Calculated properties

With r2SCAN+rVV10, we obtain for Mo$_{3}$Bi [P4/nmm] a density of 10.49 g/cm³, an energy above competing phases of 38 meV/atom, a cohesive energy of 5.10 eV/atom and a states at Fermi level of 0.55 per eV per atom.

Calculations on LaInSe$_{3}$ [Pnma] with r2SCAN+rVV10 yield a density of 6.17 g/cm³, an energy above competing phases of 31 meV/atom and a cohesive energy of 4.49 eV/atom. In the lab, LaInSe3 (hexagonal) shows a density of 5.78 g/cm³ (directly measured density, not X-ray).

With r2SCAN meta-GGA, we obtain for TlIn$_{5}$S$_{8}$ [C2/m] a density of 5.14 g/cm³, an energy above competing phases of 8 meV/atom and a cohesive energy of 3.44 eV/atom.

Calculations on orthorhombic trichromium dicarbide (spin polarization neglected) with r2SCAN meta-GGA yield a density of 6.93 g/cm³, a cohesive energy of 5.11 eV/atom and a states at Fermi level of 0.656 per eV per atom. In experiments on Cr3C2 (Pnma), the cohesive energy is 5.59 eV per atom (from measured formation heat and elemental cohesive energies). In experiments on Cr3C2 (orthorhombic, Pnma), the density is 6.68 g/cm³ (X-ray density).

Calculations on BaCo$_{4}$N$_{2}$ [P$\bar{1}$] with r2SCAN meta-GGA yield a density of 6.65 g/cm³, an energy above competing phases of 98 meV/atom, a cohesive energy of 4.55 eV/atom and a states at Fermi level of 0.58 per eV per atom.

Calculations on Sr$_{2}$Y$_{2}$CP$_{2}$ [Cm] with r2SCAN meta-GGA yield a density of 3.57 g/cm³, an energy above competing phases of 59 meV/atom, a cohesive energy of 4.82 eV/atom and a states at Fermi level of 0.18 per eV per atom.

Calculations on Sr$_{2}$YGaO$_{5}$ [C2/m] (spin polarization neglected) with r2SCAN+U yield a density of 5.39 g/cm³.

Calculations on rutile tantalum(IV) oxide [P4$_{2}$/mnm] with r2SCAN meta-GGA yield a density of 10.06 g/cm³, an energy above competing phases of 84 meV/atom, a cohesive energy of 7.35 eV/atom and a states at Fermi level of 0.37 per eV per atom. Experiment gives TaO2 (P42/mnm) a density of 9950 kg/m³.

With r2SCAN meta-GGA, we obtain for ZrFe$_{4}$Si$_{2}$ [P4$_{2}$/mnm] (spin polarization neglected) a density of 7.17 g/cm³, a cohesive energy of 4.98 eV/atom and a states at Fermi level of 1.244 per eV per atom. As measured, ZrFe4Si2 (P42/mnm) has a density of 6.63 g/cm³.

Calculations on Li$_{3}$Al$_{3}$H$_{4}$ [R$\bar{3}$m] (spin polarization neglected) with r2SCAN+rVV10 yield a density of 1.71 g/cm³, a cohesive energy of 2.77 eV/atom and a states at Fermi level of 0.253 per eV per atom.

Calculations on Cr$_{3}$BC [Cmcm] with r2SCAN meta-GGA yield a density of 6.38 g/cm³, an energy above competing phases of 54 meV/atom, a cohesive energy of 4.97 eV/atom and a states at Fermi level of 0.50 per eV per atom.

Calculations on BaIn$_{2}$Bi$_{2}$ [R$\bar{3}$m] with r2SCAN+rVV10 yield a density of 6.97 g/cm³, an energy above competing phases of 11 meV/atom, a cohesive energy of 3.05 eV/atom and a states at Fermi level of 0.01 per eV per atom.

Calculations on NiHf(BO$_{3}$)$_{2}$ [R$\bar{3}$] with r2SCAN+U yield a density of 6.09 g/cm³ and an energy above competing phases of 0 meV/atom.

With r2SCAN meta-GGA, we obtain for LiLaGe [F-43m] (no spin) a density of 5.16 g/cm³, a cohesive energy of 3.70 eV/atom and a states at Fermi level of 0.078 per eV per atom.

Calculations on RbNaCoMnSe3 [Pccn] with r2SCAN meta-GGA yield a density of 4.20 g/cm³, an energy above competing phases of 9 meV/atom and a cohesive energy of 3.47 eV/atom.

Calculations on Ni$_{3}$InP$_{5}$ [P2$_{1}$2$_{1}$2$_{1}$] with r2SCAN+rVV10 yield a density of 5.71 g/cm³, an energy above competing phases of 162 meV/atom, a cohesive energy of 4.19 eV/atom and a states at Fermi level of 0.29 per eV per atom.

With r2SCAN meta-GGA, we obtain for Zr$_{4}$C$_{3}$ [P4$_{1}$22] a density of 6.32 g/cm³, an energy above competing phases of 2 meV/atom, a cohesive energy of 7.45 eV/atom and a states at Fermi level of 0.37 per eV per atom.

Calculations on BeZnSnAs$_{2}$Po [P3m1] with r2SCAN+rVV10 yield a density of 6.12 g/cm³, an energy above competing phases of 70 meV/atom, a cohesive energy of 3.12 eV/atom and a states at Fermi level of 0.01 per eV per atom.

With r2SCAN meta-GGA, we obtain for Co$_{3}$Ni$_{7}$ [C2/m] a density of 9.21 g/cm³, an energy above competing phases of 18 meV/atom, a cohesive energy of 4.67 eV/atom and a states at Fermi level of 0.89 per eV per atom.

Calculations on iron monoaluminide [P4/mmm] with r2SCAN meta-GGA yield a density of 5.38 g/cm³, a cohesive energy of 4.38 eV/atom and a states at Fermi level of 0.23 per eV per atom. When FeAl (Pm-3m) is measured, the density is 5.56 g/cm³.

With r2SCAN meta-GGA, we obtain for Nb2FeCo [C2/m] a density of 8.63 g/cm³, an energy above competing phases of 56 meV/atom, a cohesive energy of 5.62 eV/atom and a states at Fermi level of 0.85 per eV per atom.

With r2SCAN+rVV10, we obtain for TiP$_{3}$N$_{6}$ [C2/c] a density of 3.53 g/cm³, an energy above competing phases of 31 meV/atom, a cohesive energy of 5.21 eV/atom and a states at Fermi level of 0.05 per eV per atom.

Calculations on La$_{3}$Au$_{5}$Si$_{2}$ [P2$_{1}$/c] with r2SCAN meta-GGA yield a density of 10.49 g/cm³, an energy above competing phases of 19 meV/atom, a cohesive energy of 4.68 eV/atom and a states at Fermi level of 0.53 per eV per atom.

With r2SCAN+U, we obtain for Cu2Co3O4 [Pca21] a density of 5.64 g/cm³ and an energy above competing phases of 40 meV/atom.